Calculated properties

Formula; Space group; System; Method; Remark; Result; measured
hexagonal Zn₅Rb; P6/mmm; -; r²SCAN+SOC; -; volume per atom 20 Å3/atom; -
tetragonal Sc₂CuAuTe₄; I4̄2m; -; PET-OMAD-S+D3(BJ) (machine-learned potential); without LO-TO splitting; highest-frequency Γ mode without LO–TO splitting 253 cm⁻¹; -
orthorhombic In₂ScN₃; Immm; -; LAK; -; volume per atom 13 Å3/atom; -
rhombohedral boron nitride; R3m; -; AFQMC; -; cohesive energy 6.788 eV atom⁻¹; BN (phase not stated): cohesive energy 1299 kJ/mol, or 6.732 eV per atom (heats of formation)
tetragonal tin(IV) oxide; I4̄; -; rev-vdW-DF2; -; calculated band gap Eg 2.2 eV; SnO2 (rutile, P42/mnm): band gap 3.6 eV (single crystal)
orthorhombic CdBeSeTe; Pmm2; +1.5% (100) biaxial strain, out-of-plane dimension fixed; r2SCAN meta-GGA; -; wavenumber of the lowest-lying optical phonon at the Brillouin zone centre (negative if imaginary) 67.69 cm⁻¹; -
In3BN4; P-43m; -; HISS; -; wavenumber of the lowest-lying optical phonon at the Brillouin zone centre (negative if imaginary) 135.8 cm⁻¹; -
rhombohedral AgCu₂B; R3m; in the unit cell of Pd₂AgB; r2SCAN meta-GGA; -; "mean nearest-neighbour (NN) spacing 2.294 Å; average Cu-site bond length (3 nearest neighbors) 2.092 Å"; -
Sc2SnSe4; Fd-3m; -; GLLB-SC; -; calculated band gap Eg 1.4 eV; -
cubic ordered Mg₀.₇₅Cd₀.₂₅Te; P4̄3m; -1.5% [111] uniaxial strain, lateral dimensions fixed; PET-MAD-S 1.6 (machine-learned potential); -; "total energy per atom referenced to zero strain 1.412 meV per atom; applied uniaxial stress (σ > 0 for tension) -0.912 GPa"; -
trigonal ordered Ba₀.₅Ca₀.₅AgAs; P3̄m1; -1% (112̄0) biaxial strain; HSE06 hybrid DFT; -; volume per atom 25 Å3/atom; -
Zr4GeSn3; P-43m; -; DFT (PBEsol); without LO-TO splitting; highest-frequency Γ mode without LO–TO splitting 229 cm⁻¹; -
monoclinic ordered ZnSe₀.₆S₀.₂Te₀.₂; Cm; +2% (001) biaxial strain; DFT (PBEsol); -; volume per atom 23 Å3/atom; -
tetragonal OsNaRbO₄; I4̄; -; MACE-MPA-0 (machine-learned potential); -; "G_VRH 7.67 GPa; E_VRH 20.86 GPa; elastic stiffness coefficient c11 53.24 GPa; elastic stiffness coefficient c12 15.98 GPa; elastic stiffness coefficient c13 15.73 GPa; elastic stiffness coefficient c33 29.60 GPa"; -
hexagonal Ru₂Nb; P6₃/mmc; -; DFT (PBEsol); -; incompressibility 267 GPa; -
orthorhombic dicobalt nitride; Pnnm; -; r²SCAN+SOC; -; density of states within about 0.2 eV of the Fermi energy 0.806 states/eV per atom; -